Relaxed structures from a DFT study of the reaction O-H* + O-Ti(OH)3* → (O)2Ti(OH)2* + H2O (condensation; following O-H* + TiCl4 → O-TiCl3* + HCl and then O-TiCl3* + H2O → O-TiCl2(OH)* + HCl and then O-TiCl2(OH)* + H2O → O-TiCl(OH)2* + HCl and then O-TiCl(OH)2* + H2O → O-Ti(OH)3* + HCl; the grafted Ti is bonded to one O and two OH of the surface) on hydroxylated α-Al2O3(0001), with 15.3 bridging OH per nm²

They can include metastable forms, forms that only their symmetry keeps from distorting, and reference structures, such as a clean host or a free molecule. Many lattices were held, and may come from another functional. Learned potentials proposed many of the starting structures, and made any amorphous part.

A slab (49 Al, 23 H, 87 O and 1 Ti atoms), relaxed in r2SCAN+rVV10 with the first 35 atoms held:
160
Lattice="12.5758 0 0 -6.2879 10.891 0 0 0 22.5" pbc="T T F"
Al 0.001 0 6
Al 8.085 1.556 6
Al 3.594 3.112 6
Al -0.897 4.668 6
Al 7.187 6.224 6
Al 2.696 7.78 6
Al -1.796 9.335 6
O 11.002 0.59 6.137
O 1.299 1.069 6.137
O 3.871 1.453 6.137
O 6.511 2.146 6.137
O 9.383 2.625 6.137
O -0.621 3.009 6.137
O 2.019 3.702 6.137
O 4.892 4.181 6.137
O 7.464 4.565 6.137
O -2.472 5.258 6.137
O 0.401 5.737 6.137
O 2.972 6.121 6.137
O 5.612 6.814 6.137
O -4.091 7.293 6.137
O -1.519 7.677 6.137
O 1.121 8.369 6.137
O 3.994 8.848 6.137
O 6.565 9.233 6.137
O -3.37 9.925 6.137
O -0.498 10.404 6.137
O 2.074 10.788 6.137
Al 5.39 1.038 7.002
Al 0.899 2.594 7.002
Al 8.984 4.149 7.002
Al 4.492 5.705 7.002
Al 0.001 7.261 7.002
Al -4.49 8.817 7.002
Al 3.594 10.373 7.002
Al 2.695 0.517 7.279
Al 10.78 2.073 7.28
Al 6.29 3.631 7.279
Al 1.796 5.187 7.275
Al -2.695 6.744 7.278
Al 5.392 8.298 7.28
Al 0.898 9.856 7.279
O 4.276 0.069 8.281
O 6.788 0.561 8.279
O 9.599 0.932 8.279
O -0.214 1.618 8.279
O 2.297 2.112 8.272
O 5.108 2.489 8.28
O 7.87 3.179 8.282
O 10.381 3.669 8.276
O 0.614 4.042 8.27
O 3.38 4.735 8.276
O 5.89 5.225 8.279
O 8.702 5.598 8.279
O -1.119 6.294 8.27
O 1.398 6.787 8.273
O 4.208 7.155 8.278
O 6.973 7.844 8.28
O -3.093 8.338 8.278
O -0.286 8.714 8.279
O 2.479 9.404 8.281
O 4.991 9.892 8.279
O -4.773 10.263 8.277
Al 3.594 3.108 9.14
Al -0.902 4.668 9.139
Al 2.695 7.783 9.147
Al 8.088 1.556 9.154
Al 7.192 6.222 9.152
Al -1.802 9.339 9.154
Al -6.283 10.883 9.154
Al 5.387 1.039 9.614
Al 0.895 2.576 9.602
Al 8.984 4.151 9.615
Al 4.497 5.707 9.602
Al -0.014 7.277 9.596
Al -4.488 8.814 9.614
Al 3.595 10.373 9.611
O 2.208 3.597 10.43
O 0.202 5.634 10.414
O 8.366 0.125 10.464
O 11.188 0.474 10.467
O 1.115 0.95 10.459
O 3.863 1.678 10.464
O 6.695 2.037 10.471
O 9.203 2.522 10.47
O -0.614 3.226 10.457
O 4.695 4.082 10.475
O 7.462 4.788 10.466
O -2.28 5.142 10.471
O 2.964 6.342 10.451
O 5.801 6.701 10.459
O 8.305 7.182 10.472
O -1.522 7.899 10.466
O 1.303 8.259 10.468
O 3.804 8.734 10.465
O 6.565 9.449 10.464
O -3.182 9.81 10.47
O -0.679 10.298 10.463
Al 1.764 5.186 11.269
Al 2.698 0.51 11.419
Al 10.789 2.068 11.399
Al 6.288 3.632 11.399
Al -2.684 6.729 11.41
Al 5.391 8.291 11.389
Al 0.909 9.864 11.386
Al 12.557 0.01 11.722
Al 8.071 1.586 11.724
Al 3.568 3.122 11.701
Al -0.879 4.657 11.708
Al 7.164 6.242 11.716
Al 2.679 7.791 11.724
Al -1.802 9.345 11.718
O 2.42 2.022 12.549
O 4.212 7.29 12.539
O 6.951 0.449 12.611
O 9.608 1.107 12.575
O -0.412 1.532 12.621
H 0.35 2.138 12.642
O 5.098 2.675 12.567
O 7.659 3.104 12.631
O -1.998 3.546 12.622
O 0.675 4.31 12.585
O 3.13 4.683 12.615
O 6.026 5.119 12.603
O 8.692 5.769 12.592
O -1.269 6.204 12.555
O 1.533 6.649 12.607
H 0.618 7.001 12.595
O 6.757 7.759 12.627
O -2.932 8.216 12.613
O -0.252 8.887 12.578
O 2.279 9.311 12.629
O 5.129 9.769 12.594
O -4.771 10.432 12.581
O -2.218 10.858 12.626
H 4.798 0.609 12.675
H 8.405 3.729 12.666
H 3.876 5.315 12.679
H 7.5 8.388 12.655
H 3.046 9.912 12.657
H 7.359 0.173 13.437
H 6.396 4.84 13.445
H 5.476 9.491 13.446
H 9.774 1.391 13.475
H 2.462 2.039 13.514
H 5.243 2.877 13.491
H -1.587 3.296 13.456
H -1.191 6.099 13.519
H 8.782 6.08 13.494
H 4.408 7.371 13.473
H -2.565 8.01 13.475
H -0.127 9.222 13.468
H -4.598 10.714 13.481
Ti 1.55 4.928 14.114
H 2.565 7.051 14.812
O -0.101 5.464 14.889
O 2.045 3.362 14.991
O 2.62 6.126 15.074
H 0.011 5.896 15.742
H 2.507 3.473 15.829

A slab (49 Al, 23 H, 87 O and 1 Ti atoms), relaxed in r2SCAN+rVV10 with the first 35 atoms held:
160
Lattice="12.5758 0 0 -6.2879 10.891 0 0 0 22.5" pbc="T T F"
Al 0.001 0 6
Al 8.085 1.556 6
Al 3.594 3.112 6
Al -0.897 4.668 6
Al 7.187 6.224 6
Al 2.696 7.78 6
Al -1.796 9.335 6
O 11.002 0.59 6.137
O 1.299 1.069 6.137
O 3.871 1.453 6.137
O 6.511 2.146 6.137
O 9.383 2.625 6.137
O -0.621 3.009 6.137
O 2.019 3.702 6.137
O 4.892 4.181 6.137
O 7.464 4.565 6.137
O -2.472 5.258 6.137
O 0.401 5.737 6.137
O 2.972 6.121 6.137
O 5.612 6.814 6.137
O -4.091 7.293 6.137
O -1.519 7.677 6.137
O 1.121 8.369 6.137
O 3.994 8.848 6.137
O 6.565 9.233 6.137
O -3.37 9.925 6.137
O -0.498 10.404 6.137
O 2.074 10.788 6.137
Al 5.39 1.038 7.002
Al 0.899 2.594 7.002
Al 8.984 4.149 7.002
Al 4.492 5.705 7.002
Al 0.001 7.261 7.002
Al -4.49 8.817 7.002
Al 3.594 10.373 7.002
Al 2.695 0.517 7.279
Al 10.78 2.074 7.28
Al 6.29 3.63 7.279
Al 1.796 5.187 7.275
Al -2.693 6.743 7.278
Al 5.39 8.3 7.281
Al 0.899 9.856 7.279
O 4.278 0.066 8.281
O 6.788 0.562 8.278
O 9.599 0.935 8.278
O -0.214 1.618 8.278
O 2.297 2.11 8.27
O 5.107 2.49 8.28
O 7.867 3.182 8.285
O 10.378 3.67 8.277
O 0.613 4.041 8.269
O 3.381 4.735 8.275
O 5.889 5.226 8.283
O 8.699 5.598 8.281
O -1.118 6.292 8.27
O 1.402 6.784 8.275
O 4.208 7.154 8.28
O 6.971 7.845 8.28
O -3.092 8.337 8.276
O -0.283 8.712 8.278
O 2.479 9.406 8.28
O 4.991 9.894 8.278
O -4.771 10.263 8.275
Al 3.591 3.107 9.135
Al -0.901 4.667 9.141
Al 7.19 6.227 9.149
Al 8.088 1.557 9.155
Al 2.696 7.787 9.154
Al -1.798 9.334 9.153
Al -6.282 10.885 9.156
Al 5.389 1.032 9.613
Al 0.892 2.574 9.602
Al 8.981 4.155 9.616
Al 4.496 5.708 9.601
Al -0.007 7.273 9.598
Al -4.486 8.818 9.611
Al 3.595 10.379 9.612
O 2.207 3.592 10.426
O 0.204 5.63 10.415
O 8.366 0.132 10.461
O 11.188 0.482 10.464
O 1.118 0.95 10.459
O 3.86 1.665 10.461
O 6.69 2.039 10.47
O 9.193 2.529 10.473
O -0.616 3.226 10.457
O 4.689 4.079 10.478
O 7.451 4.797 10.477
O -2.282 5.142 10.472
O 2.979 6.33 10.466
O 5.792 6.71 10.471
O 8.311 7.181 10.462
O -1.517 7.895 10.463
O 1.314 8.247 10.466
O 3.807 8.737 10.458
O 6.569 9.46 10.457
O -3.176 9.804 10.468
O -0.67 10.293 10.463
Al 1.764 5.18 11.274
Al 2.7 0.489 11.423
Al 10.782 2.072 11.399
Al 6.275 3.636 11.385
Al -2.679 6.726 11.41
Al 5.394 8.332 11.394
Al 0.927 9.854 11.383
Al -0.013 0.028 11.729
Al 8.06 1.596 11.728
Al 3.552 3.08 11.69
Al -0.877 4.656 11.713
Al 7.176 6.268 11.704
Al 2.716 7.772 11.737
Al -1.786 9.333 11.717
O 2.421 1.99 12.547
O 6.952 0.447 12.616
O 9.596 1.124 12.576
O -0.415 1.548 12.62
H 0.333 2.169 12.642
O 5.099 2.694 12.553
O 7.631 3.13 12.625
O -2.007 3.551 12.619
O 0.676 4.308 12.589
O 3.107 4.609 12.632
O 5.964 5.186 12.615
O 8.679 5.767 12.594
O -1.275 6.199 12.554
O 1.564 6.632 12.605
H 0.662 7.013 12.609
O 4.243 7.42 12.64
O 6.778 7.784 12.602
O -2.928 8.211 12.605
H 7.515 8.418 12.639
O -0.235 8.872 12.573
O 2.291 9.308 12.606
O 5.121 9.806 12.573
H 3.065 9.899 12.648
O -4.769 10.423 12.579
O -2.207 10.842 12.625
H 4.817 0.582 12.669
H 8.382 3.75 12.665
H 3.938 5.081 12.78
H 4.711 6.591 12.81
H 7.376 0.158 13.43
H 5.361 9.458 13.435
H 9.777 1.381 13.481
H 2.377 2.063 13.512
H 5.274 2.774 13.49
H -1.605 3.288 13.454
H 6.321 4.903 13.463
H -1.156 6.142 13.517
H 8.777 6.082 13.494
H -2.585 8.015 13.48
H -0.1 9.191 13.467
H -4.598 10.697 13.482
Ti 1.542 4.926 14.134
H 3.159 6.774 14.602
O -0.046 5.607 14.909
O 1.89 3.296 14.979
O 2.77 5.99 15.012
H 0.116 6.162 15.678
H 2.378 3.346 15.808

A slab (49 Al, 23 H, 87 O and 1 Ti atoms), relaxed in r2SCAN+rVV10 with the first 35 atoms held:
160
Lattice="12.5758 0 0 -6.2879 10.891 0 0 0 22.5" pbc="T T F"
Al 0.001 0 6
Al 8.085 1.556 6
Al 3.594 3.112 6
Al -0.897 4.668 6
Al 7.187 6.224 6
Al 2.696 7.78 6
Al -1.796 9.335 6
O 11.002 0.59 6.137
O 1.299 1.069 6.137
O 3.871 1.453 6.137
O 6.511 2.146 6.137
O 9.383 2.625 6.137
O -0.621 3.009 6.137
O 2.019 3.702 6.137
O 4.892 4.181 6.137
O 7.464 4.565 6.137
O -2.472 5.258 6.137
O 0.401 5.737 6.137
O 2.972 6.121 6.137
O 5.612 6.814 6.137
O -4.091 7.293 6.137
O -1.519 7.677 6.137
O 1.121 8.369 6.137
O 3.994 8.848 6.137
O 6.565 9.233 6.137
O -3.37 9.925 6.137
O -0.498 10.404 6.137
O 2.074 10.788 6.137
Al 5.39 1.038 7.002
Al 0.899 2.594 7.002
Al 8.984 4.149 7.002
Al 4.492 5.705 7.002
Al 0.001 7.261 7.002
Al -4.49 8.817 7.002
Al 3.594 10.373 7.002
Al 2.695 0.519 7.281
Al 10.78 2.073 7.28
Al 6.289 3.63 7.28
Al 1.797 5.185 7.274
Al -2.694 6.744 7.279
Al 5.392 8.299 7.279
Al 0.898 9.857 7.279
O 4.276 0.07 8.282
O 6.787 0.562 8.278
O 9.599 0.933 8.278
O -0.217 1.617 8.28
O 2.295 2.11 8.273
O 5.107 2.49 8.281
O 7.868 3.18 8.283
O 10.378 3.67 8.279
O 0.61 4.041 8.269
O 3.38 4.732 8.275
O 5.891 5.228 8.28
O 8.703 5.599 8.28
O -1.117 6.292 8.276
O 1.397 6.784 8.272
O 4.211 7.156 8.272
O 6.973 7.844 8.281
O -3.092 8.339 8.277
O -0.285 8.713 8.278
O 2.479 9.404 8.278
O 4.991 9.893 8.278
O -4.773 10.264 8.278
Al -0.901 4.665 9.14
Al 7.194 6.224 9.149
Al 2.696 7.784 9.138
Al 8.085 1.557 9.154
Al 3.593 3.103 9.154
Al -1.799 9.34 9.154
Al 6.292 10.882 9.158
Al 5.382 1.044 9.619
Al 0.888 2.571 9.6
Al 8.981 4.153 9.615
Al 4.5 5.705 9.594
Al -0.011 7.273 9.598
Al -4.486 8.82 9.614
Al 3.594 10.374 9.61
O 2.191 3.59 10.428
O 0.205 5.624 10.428
O 2.97 6.347 10.427
O 8.363 0.127 10.459
O 11.187 0.471 10.469
O 1.111 0.952 10.464
O 3.864 1.689 10.472
O 6.689 2.042 10.476
O 9.195 2.523 10.469
O -0.624 3.222 10.458
O 4.688 4.089 10.474
O 7.46 4.794 10.467
O -2.282 5.148 10.476
O 5.795 6.704 10.468
O 8.312 7.186 10.466
O -1.518 7.901 10.467
O 1.307 8.256 10.459
O 3.81 8.736 10.46
O 6.566 9.451 10.464
O -3.178 9.815 10.469
O -0.675 10.3 10.465
Al 1.791 5.185 11.243
Al 2.704 0.524 11.413
Al 10.779 2.059 11.393
Al 6.271 3.642 11.4
Al -2.68 6.741 11.411
Al 5.395 8.297 11.401
Al 0.918 9.858 11.381
Al 12.554 0.004 11.731
Al 8.058 1.59 11.724
Al 3.546 3.181 11.742
Al -0.909 4.651 11.71
Al 7.184 6.255 11.708
Al 2.701 7.785 11.704
Al -1.795 9.354 11.718
H 4.428 6.359 12.543
O 6.951 0.441 12.614
O 9.596 1.101 12.57
O -0.424 1.527 12.629
O 2.414 2.016 12.565
O 5.085 2.699 12.58
O 7.644 3.112 12.631
O -2.032 3.533 12.615
O 0.588 4.27 12.642
O 3.055 4.7 12.605
O 6.024 5.153 12.593
O 8.7 5.773 12.59
O -1.276 6.195 12.566
O 1.543 6.648 12.578
H 0.646 7.039 12.61
O 4.211 7.31 12.613
O 6.78 7.772 12.611
O -2.928 8.225 12.609
H 7.516 8.408 12.629
O -0.247 8.878 12.578
O 2.287 9.298 12.61
O 5.117 9.759 12.588
O -4.766 10.431 12.574
O -2.214 10.865 12.629
H 4.802 0.617 12.675
H 0.341 2.128 12.652
H 8.396 3.73 12.665
H 3.053 9.899 12.653
H 7.372 0.164 13.433
H -1.606 3.262 13.434
H 6.377 4.879 13.444
H 5.402 9.423 13.442
H 9.768 1.373 13.472
H 2.547 1.956 13.517
H 5.24 2.905 13.503
H 8.8 6.082 13.491
H -1.094 6.205 13.517
H -2.586 8.03 13.484
H -0.114 9.227 13.462
H -4.592 10.685 13.482
Ti 1.691 4.913 13.914
H 3.548 6.861 14.16
O 0.345 5.805 14.94
O 3.116 6.344 14.894
O 2.21 3.524 15.059
H 3.822 5.808 15.273
H 0.632 6.547 15.482
H 1.763 3.447 15.907

A slab (49 Al, 21 H, 86 O and 1 Ti atoms), relaxed in r2SCAN+rVV10 with the first 35 atoms held:
157
Lattice="12.5758 0 0 -6.2879 10.891 0 0 0 22.5" pbc="T T F"
Al 0.001 0 6
Al 8.085 1.556 6
Al 3.594 3.112 6
Al -0.897 4.668 6
Al 7.187 6.224 6
Al 2.696 7.78 6
Al -1.796 9.335 6
O 11.002 0.59 6.137
O 1.299 1.069 6.137
O 3.871 1.453 6.137
O 6.511 2.146 6.137
O 9.383 2.625 6.137
O -0.621 3.009 6.137
O 2.019 3.702 6.137
O 4.892 4.181 6.137
O 7.464 4.565 6.137
O -2.472 5.258 6.137
O 0.401 5.737 6.137
O 2.972 6.121 6.137
O 5.612 6.814 6.137
O -4.091 7.293 6.137
O -1.519 7.677 6.137
O 1.121 8.369 6.137
O 3.994 8.848 6.137
O 6.565 9.233 6.137
O -3.37 9.925 6.137
O -0.498 10.404 6.137
O 2.074 10.788 6.137
Al 5.39 1.038 7.002
Al 0.899 2.594 7.002
Al 8.984 4.149 7.002
Al 4.492 5.705 7.002
Al 0.001 7.261 7.002
Al -4.49 8.817 7.002
Al 3.594 10.373 7.002
Al 2.695 0.518 7.278
Al 10.778 2.074 7.279
Al 6.291 3.63 7.278
Al 1.797 5.188 7.276
Al -2.695 6.743 7.278
Al 5.39 8.299 7.28
Al 0.9 9.855 7.279
O 4.276 0.068 8.279
O 6.788 0.56 8.279
O 9.599 0.933 8.279
O -0.215 1.621 8.28
O 2.296 2.113 8.272
O 5.109 2.487 8.276
O 7.87 3.178 8.281
O 10.38 3.669 8.276
O 0.614 4.045 8.278
O 3.378 4.733 8.277
O 5.89 5.225 8.276
O 8.701 5.598 8.278
O -1.115 6.291 8.277
O 1.399 6.785 8.278
O 4.209 7.155 8.277
O 6.971 7.846 8.277
O -3.094 8.339 8.275
O -0.284 8.713 8.278
O 2.478 9.404 8.281
O 4.99 9.894 8.278
O -4.775 10.267 8.277
Al 3.598 3.106 9.139
Al -0.905 4.666 9.147
Al 7.189 6.223 9.15
Al 8.088 1.555 9.155
Al 2.699 7.787 9.159
Al -1.8 9.336 9.15
Al 6.288 10.886 9.154
Al 5.392 1.035 9.611
Al 0.89 2.581 9.6
Al 8.98 4.149 9.613
Al 4.5 5.707 9.601
Al -0.005 7.277 9.598
Al -4.496 8.819 9.608
Al 3.592 10.373 9.615
O 2.204 3.582 10.443
O 0.211 5.641 10.449
O 2.971 6.344 10.447
O 8.361 0.124 10.463
O 11.187 0.482 10.468
O 1.113 0.96 10.461
O 3.867 1.675 10.458
O 6.694 2.035 10.469
O 9.2 2.523 10.47
O -0.615 3.236 10.463
O 4.699 4.075 10.464
O 7.46 4.789 10.462
O -2.28 5.141 10.467
O 5.8 6.702 10.457
O 8.297 7.185 10.457
O -1.525 7.9 10.456
O 1.307 8.252 10.469
O 3.802 8.738 10.468
O 6.561 9.457 10.46
O -3.186 9.813 10.462
O -0.683 10.294 10.465
Al 1.796 5.187 11.265
Al 2.694 0.513 11.39
Al 10.786 2.081 11.399
Al 6.288 3.629 11.396
Al -2.704 6.737 11.373
Al 5.388 8.297 11.39
Al 0.907 9.85 11.388
Al 12.552 0.019 11.723
Al 8.064 1.577 11.726
Al 3.573 3.117 11.702
Al -0.883 4.682 11.725
Al 7.16 6.243 11.717
Al -1.817 9.357 11.719
Al 2.665 7.781 11.756
O 4.231 7.311 12.545
O 6.933 0.44 12.599
O 9.608 1.116 12.573
O -0.416 1.544 12.625
O 2.435 2.009 12.591
O 5.1 2.669 12.572
O 7.656 3.099 12.626
O -2.005 3.571 12.626
O 0.66 4.284 12.622
O 3.148 4.661 12.587
O 6.026 5.116 12.596
H 3.898 5.286 12.646
O 8.705 5.766 12.561
O -1.311 6.239 12.598
H -0.606 6.916 12.554
O 6.766 7.765 12.618
O -2.952 8.225 12.591
H 7.518 8.382 12.64
O -0.273 8.857 12.554
O 2.266 9.318 12.626
O 5.134 9.779 12.599
O -4.769 10.437 12.564
O -2.223 10.875 12.622
H 4.819 0.599 12.656
H 0.347 2.148 12.666
H 8.403 3.722 12.659
O 1.607 6.644 12.673
H 3.029 9.923 12.656
H 7.297 0.164 13.445
H -2.602 7.973 13.449
H 5.488 9.497 13.446
H 9.768 1.371 13.482
H 2.789 1.767 13.452
H 5.236 2.928 13.485
H -1.596 3.293 13.452
H 6.371 4.853 13.453
H 8.848 6.03 13.471
H 4.392 7.457 13.478
H -0.074 9.043 13.473
H -4.6 10.681 13.475
Ti 1.435 5.331 13.919
H -0.747 5.978 14.462
O 0.033 5.777 15.009
O 2.679 4.863 15.231
H 2.367 4.989 16.134

A slab (49 Al, 21 H, 86 O and 1 Ti atoms), relaxed in r2SCAN+rVV10 with the first 35 atoms held:
157
Lattice="12.5758 0 0 -6.2879 10.891 0 0 0 22.5" pbc="T T F"
Al 0.001 0 6
Al 8.085 1.556 6
Al 3.594 3.112 6
Al -0.897 4.668 6
Al 7.187 6.224 6
Al 2.696 7.78 6
Al -1.796 9.335 6
O 11.002 0.59 6.137
O 1.299 1.069 6.137
O 3.871 1.453 6.137
O 6.511 2.146 6.137
O 9.383 2.625 6.137
O -0.621 3.009 6.137
O 2.019 3.702 6.137
O 4.892 4.181 6.137
O 7.464 4.565 6.137
O -2.472 5.258 6.137
O 0.401 5.737 6.137
O 2.972 6.121 6.137
O 5.612 6.814 6.137
O -4.091 7.293 6.137
O -1.519 7.677 6.137
O 1.121 8.369 6.137
O 3.994 8.848 6.137
O 6.565 9.233 6.137
O -3.37 9.925 6.137
O -0.498 10.404 6.137
O 2.074 10.788 6.137
Al 5.39 1.038 7.002
Al 0.899 2.594 7.002
Al 8.984 4.149 7.002
Al 4.492 5.705 7.002
Al 0.001 7.261 7.002
Al -4.49 8.817 7.002
Al 3.594 10.373 7.002
Al 2.695 0.518 7.278
Al 10.779 2.074 7.279
Al 6.291 3.63 7.278
Al 1.797 5.188 7.277
Al -2.695 6.743 7.278
Al 5.39 8.299 7.28
Al 0.9 9.855 7.279
O 4.276 0.068 8.279
O 6.788 0.559 8.278
O 9.599 0.933 8.278
O -0.215 1.622 8.28
O 2.296 2.113 8.273
O 5.109 2.488 8.277
O 7.871 3.178 8.28
O 10.381 3.669 8.276
O 0.615 4.045 8.278
O 3.378 4.733 8.279
O 5.89 5.225 8.277
O 8.701 5.599 8.277
O -1.114 6.291 8.277
O 1.399 6.785 8.278
O 4.208 7.154 8.279
O 6.97 7.846 8.278
O -3.095 8.339 8.274
O -0.284 8.713 8.277
O 2.479 9.404 8.28
O 4.99 9.894 8.278
O -4.776 10.267 8.276
Al 3.597 3.106 9.14
Al -0.903 4.666 9.148
Al 7.189 6.223 9.149
Al -1.8 9.335 9.149
Al 8.089 1.554 9.154
Al 2.698 7.786 9.16
Al 6.287 10.888 9.154
Al 5.392 1.035 9.609
Al 0.891 2.584 9.603
Al 8.983 4.148 9.611
Al 4.497 5.707 9.601
Al -0.005 7.276 9.598
Al -4.498 8.82 9.607
Al 3.593 10.372 9.615
O 0.212 5.64 10.45
O 8.362 0.123 10.463
O 11.187 0.483 10.468
O 1.113 0.961 10.461
O 3.868 1.677 10.456
O 6.698 2.034 10.464
O 9.201 2.523 10.471
O -0.613 3.237 10.466
O 2.204 3.584 10.451
O 4.702 4.075 10.465
O 7.462 4.789 10.46
O -2.281 5.141 10.464
O 2.97 6.341 10.453
O 5.797 6.7 10.461
O 8.294 7.185 10.455
O -1.527 7.901 10.453
O 1.307 8.253 10.466
O 3.802 8.737 10.468
O 6.56 9.457 10.46
O -3.187 9.814 10.459
O -0.684 10.295 10.464
Al 1.792 5.186 11.289
Al 2.694 0.514 11.386
Al 10.786 2.082 11.401
Al 6.294 3.629 11.383
Al -2.707 6.737 11.368
Al 5.387 8.298 11.391
Al 0.906 9.849 11.387
Al 12.551 0.02 11.723
Al 8.067 1.573 11.724
Al 3.577 3.12 11.705
Al -0.882 4.683 11.726
Al 7.158 6.244 11.717
Al -1.819 9.356 11.717
Al 2.663 7.78 11.755
H -0.613 6.923 12.54
O 6.934 0.44 12.601
H 4.825 0.593 12.643
O 9.609 1.116 12.572
O -0.416 1.545 12.625
O 2.443 2.011 12.597
O 5.113 2.657 12.556
O 7.658 3.097 12.625
O -2.008 3.574 12.625
O 0.657 4.299 12.635
O 3.162 4.662 12.596
O 6.037 5.108 12.606
H 3.895 5.309 12.615
O 8.704 5.768 12.561
O -1.317 6.246 12.584
O 4.229 7.309 12.55
O 6.765 7.766 12.617
O -2.957 8.227 12.587
H 7.518 8.382 12.639
O -0.275 8.858 12.551
O 2.266 9.318 12.624
O 5.134 9.779 12.6
O -4.768 10.44 12.562
O -2.222 10.876 12.62
H 0.344 2.151 12.672
H 8.411 3.714 12.657
O 1.599 6.65 12.67
H 3.028 9.924 12.654
H 7.303 0.154 13.442
H 2.805 1.735 13.444
H 6.439 4.821 13.432
H -2.615 7.98 13.449
H 5.487 9.502 13.449
H 9.772 1.36 13.484
H 5.326 2.837 13.471
H -1.607 3.302 13.457
H 8.848 6.037 13.469
H 4.374 7.486 13.481
H -0.074 9.025 13.473
H -4.603 10.676 13.476
Ti 1.379 5.377 13.954
H -0.823 6.005 14.402
H 3.476 4.632 14.977
O -0.056 5.83 14.977
O 2.632 4.997 15.256

A slab (49 Al, 21 H, 86 O and 1 Ti atoms), relaxed in r2SCAN+rVV10 with the first 35 atoms held:
157
Lattice="12.5758 0 0 -6.2879 10.891 0 0 0 22.5" pbc="T T F"
Al 0.001 0 6
Al 8.085 1.556 6
Al 3.594 3.112 6
Al -0.897 4.668 6
Al 7.187 6.224 6
Al 2.696 7.78 6
Al -1.796 9.335 6
O 11.002 0.59 6.137
O 1.299 1.069 6.137
O 3.871 1.453 6.137
O 6.511 2.146 6.137
O 9.383 2.625 6.137
O -0.621 3.009 6.137
O 2.019 3.702 6.137
O 4.892 4.181 6.137
O 7.464 4.565 6.137
O -2.472 5.258 6.137
O 0.401 5.737 6.137
O 2.972 6.121 6.137
O 5.612 6.814 6.137
O -4.091 7.293 6.137
O -1.519 7.677 6.137
O 1.121 8.369 6.137
O 3.994 8.848 6.137
O 6.565 9.233 6.137
O -3.37 9.925 6.137
O -0.498 10.404 6.137
O 2.074 10.788 6.137
Al 5.39 1.038 7.002
Al 0.899 2.594 7.002
Al 8.984 4.149 7.002
Al 4.492 5.705 7.002
Al 0.001 7.261 7.002
Al -4.49 8.817 7.002
Al 3.594 10.373 7.002
Al 2.696 0.519 7.277
Al 10.78 2.074 7.278
Al 6.289 3.632 7.278
Al 1.797 5.189 7.281
Al -2.694 6.742 7.278
Al 5.388 8.298 7.28
Al 0.9 9.853 7.28
O 4.275 0.067 8.281
O 6.788 0.56 8.276
O 9.602 0.932 8.277
O -0.213 1.621 8.276
O 2.296 2.115 8.276
O 5.105 2.486 8.275
O 7.868 3.18 8.278
O 10.379 3.673 8.273
O 0.615 4.044 8.278
O 3.377 4.736 8.276
O 5.89 5.227 8.274
O 8.699 5.601 8.276
O -1.113 6.29 8.28
O 1.395 6.78 8.282
O 4.207 7.155 8.279
O 6.972 7.847 8.28
O -3.092 8.336 8.277
O -0.284 8.71 8.275
O 2.482 9.402 8.278
O 4.994 9.895 8.278
O -4.772 10.266 8.279
Al 0.003 0 9.145
Al 8.088 1.555 9.148
Al 3.592 3.116 9.14
Al -0.9 4.668 9.141
Al 7.185 6.221 9.144
Al -1.791 9.33 9.147
Al 2.694 7.778 9.164
Al 5.389 1.039 9.605
Al 0.9 2.601 9.608
Al 8.982 4.152 9.604
Al 4.48 5.712 9.612
Al 0.005 7.256 9.616
Al -4.493 8.813 9.605
Al 3.593 10.368 9.609
O -0.639 3.215 10.439
O 4.72 4.074 10.445
O 8.365 0.127 10.457
O 11.193 0.479 10.47
O 1.115 0.964 10.462
O 3.864 1.681 10.462
O 6.694 2.034 10.463
O 9.19 2.517 10.451
O 2.205 3.594 10.469
O 7.472 4.792 10.465
O -2.291 5.152 10.461
O 0.203 5.62 10.479
O 2.966 6.343 10.468
O 5.8 6.702 10.459
O 8.304 7.189 10.467
O -1.513 7.892 10.474
O 1.304 8.271 10.452
O 3.807 8.742 10.465
O 6.567 9.455 10.464
O -3.182 9.803 10.461
O -0.682 10.298 10.457
Al 2.7 0.504 11.355
Al 10.762 2.069 11.372
Al 6.298 3.63 11.386
Al -2.689 6.738 11.386
Al 5.38 8.291 11.395
Al 0.912 9.859 11.38
Al 1.795 5.196 11.466
Al 12.563 0 11.711
Al 8.064 1.577 11.717
Al 3.6 3.163 11.685
Al -0.888 4.65 11.688
Al 7.158 6.242 11.702
Al 2.662 7.782 11.742
Al -1.799 9.359 11.715
O 4.064 0.009 12.597
O 6.942 0.45 12.601
H 4.821 0.622 12.628
O 9.608 1.109 12.567
O -0.395 1.533 12.622
O 2.441 2.049 12.622
O 5.111 2.652 12.556
O 7.666 3.1 12.62
O 10.517 3.552 12.557
O 0.635 4.172 12.599
O 3.186 4.644 12.61
O 6.045 5.107 12.599
O 8.682 5.824 12.637
O -1.297 6.163 12.629
O 1.554 6.659 12.61
O 4.217 7.317 12.553
O 6.768 7.766 12.62
O -2.911 8.224 12.623
H 7.507 8.399 12.636
O -0.26 8.9 12.575
O 2.275 9.328 12.614
O 5.148 9.776 12.607
H 3.038 9.932 12.641
O -4.755 10.471 12.575
H 8.426 3.706 12.652
H 3.898 5.299 12.69
H 0.642 6.971 12.704
H 7.34 0.169 13.43
H 2.874 1.714 13.426
H 6.448 4.824 13.425
H -1.706 5.869 13.447
H 8.635 6.349 13.442
H -2.463 8.016 13.448
H 5.515 9.488 13.447
H 9.774 1.379 13.472
H 5.245 2.925 13.465
H -1.833 3.401 13.493
H 4.336 7.5 13.486
H -0.102 9.205 13.469
H -4.589 10.747 13.484
Ti 0.609 2.648 13.59
O 1.692 1.771 14.916
O -0.688 3.15 14.885
H -0.515 3.882 15.484
H 1.287 1.732 15.787
